A surface Al atom (bonded to 5 O; 1.4 Å below the adsorbate-free surface's top heavy atom) beside the adsorbed product of the step O-H* + WCl5 → O-WCl4* + HCl on hydroxylated (0001) surface of α-Al2O3 with a bridging OH density of 15.3 nm⁻² (coverage 0.73 per nm²) was studied in r2SCAN ΔSCF on r2SCAN+rVV10 geometries (remark: its lab check passed, but had no case like this; the product may have lower forms), where its Al 2p3/2 core-level shift with respect to the substrate line equals 0.51 eV, its Al 2p3/2 CLS in the initial-state approximation, relative to the substrate peak equals 0.35 eV and its relaxation contribution to the Al 2p3/2 chemical shift with respect to the substrate peak equals 0.16 eV.